r2SCAN on HSE06 geometries run on m-zirconium(IV) oxide, Zr interstitial (Zr_{i}), charge +3, spin 1/2, about C1 symmetry, nucleus: O with 4 Zr at 2.04 to 2.33 Å, 4.31 Å from the atom with the most spin finished: oxygen-17 quadrupole coupling constant (QCC) = 1.26 MHz, local spin population from Voronoi analysis = 0.025 electrons
r2SCAN on HSE06 geometries run on o-hafnium(IV) oxide (Pca2_1, #29), vacancy-vacancy pair (VO–VO), charge +1, spin 1/2, on the O site with 3 Hf at a mean 2.10 Å and the O site with 4 Hf at a mean 2.18 Å, about C1 symmetry, nucleus: O with 4 Hf at 2.12 to 2.29 Å, 2.12 Å from the atom with the most spin (remark: the electron may be partly the host's own) finished: oxygen-17 quadrupole coupling constant (QCC) = -1.19 MHz, local spin population from Voronoi analysis = 0.012 electrons
DFT-HSE06 run on sapphire (aluminum(III) oxide), Cu in an interstitial position (Cu_{i}), charge 0, spin 1/2, about C1 symmetry, nucleus: O with 4 Al at 1.84 to 2.10 Å and 1 Cu at 2.35 Å, 2.1 Å from the atom with the most spin (remark: this charge is never the stable one; the sign means little, as η is near 1) finished: oxygen-17 quadrupole coupling constant (QCC) = 2.53 MHz, η_EFG = 0.93
r2SCAN on HSE06 geometries run on quartz (silicon(IV) oxide) (P3_221, #154), As-Ge pair (AsSi–GeSi), charge 0, spin 1/2, about C1 symmetry, nucleus: O with 1 Si at 1.62 Å and 1 As at 1.74 Å, 1.74 Å from the atom with the most spin (remark: this charge is never the stable one) finished: oxygen-17 quadrupole coupling constant (QCC) = -7.77 MHz, local spin population from Voronoi analysis = 0.026 electrons
r2SCAN on HSE06 geometries run on monoclinic gallium sesquioxide, N-vacancy pair (NO–VGa), charge -1, spin 1/2, on the Ga site with 4 O at a mean 1.84 Å and the O site with 3 Ga at a mean 1.87 Å, about C1 symmetry, nucleus: O with 1 N at 1.34 Å and 1 Ga at 2.05 Å, 1.34 Å from the atom with the most spin (remark: this charge is never the stable one) finished: oxygen-17 quadrupole coupling constant (QCC) = -12.0 MHz, local spin population from Voronoi analysis = 0.244 electrons
r2SCAN on HSE06 geometries run on zircon-type hafnium(IV) silicate, Si vacancy (VSi), charge -1, spin 1/2, about C1 symmetry, nucleus: O with 2 Hf at 1.95 to 1.96 Å, 2.49 Å from the atom with the most spin (remark: the sign means little, as η is near 1) finished: oxygen-17 quadrupole coupling constant (QCC) = -0.65 MHz
r2SCAN on HSE06 geometries run on anatase titanium(IV) oxide (I4_1/amd, #141), Cu replacing Ti (CuTi), charge 0, spin 3/2, about C2v symmetry, nucleus: O with 3 Ti at 1.92 to 2.00 Å, 3.83 Å from the atom with the most spin, mean of 4 alike (remark: a lower, rearranged state exists) finished: oxygen-17 quadrupole coupling constant (QCC) = -1.03 MHz, local spin population from Voronoi analysis = 0.046 electrons
r2SCAN on HSE06 geometries run on HfZrO4 (hafnium zirconate) (Pc, #7), vacancy-vacancy pair (VO–VZr), polar orthorhombic phase, Hf and Zr in alternate (001) planes, charge -1, spin 1/2, on the O site with 1 Hf and 2 Zr at a mean 2.11 Å, about C1 symmetry, nucleus: O with 2 Hf at 2.10 to 2.11 Å and 1 Zr at 2.11 Å, 2.7 Å from the atom with the most spin (remark: this charge is never the stable one) finished: oxygen-17 quadrupole coupling constant (QCC) = 1.23 MHz, local spin population from Voronoi analysis = 0.026 electrons
r2SCAN on HSE06 geometries run on InGaZnO4 (indium gallium zinc oxide) (P2/m, #10), Sn-vacancy pair (SnIn–VZn), Ga and Zn ordered in rows, charge 0, spin 1/2, on the In site with 6 O at a mean 2.19 Å, about C1 symmetry, nucleus: O with 1 Ga at 1.89 Å and 1 Zn at 1.99 Å, with the most spin (remark: this charge is never the stable one) finished: oxygen-17 quadrupole coupling constant (QCC) = -12.2 MHz, local spin population from Voronoi analysis = 0.778 electrons
r2SCAN on HSE06 geometries run on rutile germanium(IV) oxide, N-vacancy pair (NO–VO), charge +2, spin 1/2, about C2v symmetry, nucleus: O with 3 Ge at 1.76 to 1.90 Å, 2.99 Å from the atom with the most spin, mean of 2 alike finished: oxygen-17 quadrupole coupling constant (QCC) = 7.57 MHz, local spin population from Voronoi analysis = -0.002 electrons
DFT-HSE06 run on wurtzite ZnO (P63mc), Co on Zn's site, charge +1, spin 2, about Cs symmetry, nucleus: O with 1 Co at 1.89 Å and 3 Zn at 2.02 to 2.03 Å, 1.89 Å from the atom with the most spin, mean of 3 alike (remark: the sign means little, as η is near 1) finished: oxygen-17 quadrupole coupling constant (QCC) = 1.21 MHz, η_EFG = 0.98
r2SCAN on HSE06 geometries run on MgO (magnesium monoxide), vacancy-H pair (V_{Mg}–H_{i}), charge 0, spin 1/2, about C4v symmetry, nucleus: O with 6 Mg at 2.08 to 2.15 Å, 2.94 Å from the atom with the most spin, mean of 4 alike (remark: HSE06, which gave the structure, may spread the hole too far) finished: oxygen-17 quadrupole coupling constant (QCC) = -0.75 MHz, local spin population from Voronoi analysis = 0.035 electrons
r2SCAN on HSE06 geometries run on bixbyite In2O3 (Ia-3), N on O's site next to Si on In's site, charge +1, spin 1/2, on the In site with 6 O at a mean 2.19 Å, about C1 symmetry, nucleus: O with 1 Si at 1.68 Å and 2 In at 2.47 to 2.48 Å, 2.74 Å from the atom with the most spin (remark: this charge is never the stable one) finished: oxygen-17 quadrupole coupling constant (QCC) = -4.49 MHz, local spin population from Voronoi analysis = 0.041 electrons